DFT results

MACE-MPA-0 (machine-learned potential) predicts that a Zn-on-Al substitution (site 1 of 3) in Mg5Al9 [R-3m, no. 166] (1 in 36) has a ΔE_sub of -0.13 eV.

r2SCAN+SOC gives the (010) surface of Sr2N2Cl [C2/c, no. 15] (8.1 Å film) (remark: doubtful: it includes the strain energy of another functional's geometry) an E_surf of 0.70 J/m².

r2SCAN+rVV10 predicts that LaCrCl3F3 [Fmm2, no. 42] (remark: doubtful) has a CBM effective mass of 1.36 m₀.

EAM (force field) gives the (11-20) surface of FeCo3Pd2 [P-3m1, no. 164] (7.8 Å film) an E_surf of 1.88 J/m².

BEEF-vdW predicts that the (010) surface of KCNSe [P21/c] (11.2 Å film) has an ionization potential (IP) of 5.61 eV.

LAK predicts that the (100) surface of Rb2SrSn2Se4 [C2/m, no. 12] (7.9 Å film) has an E_vac − E_CBM of 2.97 eV.

LAK predicts that Tl2ReCl6 [Fm-3m, no. 225] (remark: not the ground state) has a calculated largest Eg near the Fermi energy of 2.124 eV and a calculated energy gap between occupied and unoccupied states of 2.124 eV.

LDA gives a 2D sheet of Hf3SSe2Te3 [R3, no. 146] (1 layer) a work function φ of 4.98 eV.